First-principles data

We ran TASK on r2SCAN geometries on GaAs:Ti (F-43m, N_Ti = 6.9×10²⁰ cm⁻³, 3.12% of Ga sites) (periodic array of neutral dopants, at the undoped r2SCAN lattice, site symmetry -42m, no spin-orbit coupling) (remark: not checked against measurements; another form is close in energy, and other methods may prefer it) and found that its calculated mean energy of the lowest majority-spin Ti d level in the gap above the valence band edge is 0.60 eV, its calculated bottom of the lowest majority-spin Ti d level in the gap (above the valence band edge) is 0.54 eV, its calculated top of the lowest majority-spin Ti d level in the gap above the valence band edge is 0.63 eV, its occupation of the lowest majority-spin Ti d level in the band gap is 100 % and its share on Ti of the lowest majority-spin Ti d level in the gap is 80 %.